[PET-OMat-S+D3(BJ) (machine-learned potential)] SnSiC2 [P63mc] (remark: without LO-TO splitting): highest zone-center phonon = 887 cm-1
[BLYP] HfZrMo4N6 [R3], +1.6% biaxial strain in the (0001) plane: density of states within about 0.4 eV of the Fermi level = 0.461 states/eV per atom
[PBEsol] MgTi11Si8 [P4/m], -1.6% biaxial strain in the (001) plane: density of states within about 0.4 eV of the Fermi level = 0.752 states/eV per atom
[PBE] rhombohedral Ge₂HfN₄ [R3m, #160]: formation energy = -0.35 eV/atom